When Nb4CN3 (Pmm2, No. 25) is calculated with DFT-PBEsol, the elastic Debye temperature θD is 740.7 K.
We ran DFT-PBEsol on Ta2ZrAsP2 (Amm2) and found that its electron-phonon resistivity at 300 K is 65.0 uOhm cm.
When SrSnBr6 (Fm-3m) is calculated with DFT-HSE06, the theoretical Eg (direct) is 1.943 eV.
We ran DFT-r2SCAN on IrMo3Ti4 (Pmmm, No. 47) and found that its electron-phonon resistivity at 300 K is 28.4 uOhm cm.
When Cu2InGaSe2Te2 (C2) (+3% biaxial strain in the (001) plane) is calculated with DFT-r2SCAN, the a-axis length is 8.631 Å, the lattice parameter b is 12.16 Å, the c-axis length is 5.961 Å, the ρ_calc is 5.574 g/cc, the mean nearest-neighbour distance is 2.529 Å and the d_min(Se–first shell) is 2.448 Å.
We ran DFT-PBEsol on LiTi2Sb3 (P-4m2, No. 115) and found that its C33 is 156.9 GPa, its C44 is 39.77 GPa, its direction-averaged ωp is 2.687 eV, its ab-plane unscreened plasma frequency is 2.909 eV, its c-axis Drude plasma frequency is 2.177 eV and its directionally averaged resistivity–mean free path product is 20.33 10⁻¹⁶ Ω m².
We ran HISS on HgHf2I2Br2 (C2/m, No. 12) and found that its atomic volume is 34.1 Å³/atom.
When Zn2CdMgTe3S (Cm, No. 8) is calculated with DFT-PBEsol, the average electron effective mass is 0.11 mₑ.